| Crystal | Symmetry | Method | Result |
|---|---|---|---|
| KNaPaTe₃ | P2₁/m | r2SCAN+rVV10 | formation enthalpy -1.18 eV per atom |
| C₁₁H₁₀N₂O | Cc | r2SCAN+rVV10 | VB1–VB2 splitting 0.00 eV |
| ScCoNiIn | F-43m | r²SCAN | d(log moment)/d(log volume) 0.96; incompressibility K 122 GPa |
| C₁₀H₁₉NO | P2₁ | r2SCAN+rVV10 | shear modulus 6.6 GPa; Young's modulus 16.7 GPa; Poisson ratio 0.27; ρ 1.21 g/cc; incompressibility K 11.4 GPa; Ranganathan–Ostoja-Starzewski anisotropy index 2.3 |